1. AlIn4Ag15 in P4/mmm: DFT (r2SCAN) unscreened plasma frequency 7.73 eV, Fermi-surface rms average of vF 12.0 ×10⁵ m/s, λ × ρ0 10.4 ×10⁻¹⁶ Ω m², lowest Drude plasma frequency 7.46 eV, ħω_p (max) 7.86 eV, electrical resistivity times electron mean free path (ρ·λ) for transport along the best axis 9.96 ×10⁻¹⁶ Ω m²
2. La6Au5Ga in Immm: DFT (r2SCAN) unscreened plasma frequency 3.60 eV, Fermi-surface rms average of vF 4.28 ×10⁵ m/s, λ × ρ0 17.7 ×10⁻¹⁶ Ω m², lowest Drude plasma frequency 3.44 eV, ħω_p (max) 3.87 eV, electrical resistivity times electron mean free path (ρ·λ) for transport along the best axis 15.4 ×10⁻¹⁶ Ω m²
3. CaPdPt3B in P6/mmm: DFT (r2SCAN) unscreened plasma frequency 4.32 eV, Fermi-surface rms average of vF 5.29 ×10⁵ m/s, λ × ρ0 15.3 ×10⁻¹⁶ Ω m², lowest Drude plasma frequency 4.31 eV, ħω_p (max) 4.35 eV, electrical resistivity times electron mean free path (ρ·λ) for transport along the best axis 15.2 ×10⁻¹⁶ Ω m²
4. AgAuIn2O4 in P-6m2: DFT (r2SCAN) unscreened plasma frequency 0.33 eV, Fermi-surface rms average of vF 1.92 ×10⁵ m/s, lowest Drude plasma frequency 0.30 eV, ħω_p (max) 0.35 eV, electrical resistivity times electron mean free path (ρ·λ) for transport along the best axis 858 ×10⁻¹⁶ Ω m²